{"formula": "NV", "sg": "P63/mmc, #194", "xc": "the RPA on two polymorphs (on r2SCAN's orbitals)", "energy above the other structure by the RPA [meV per atom]": 91}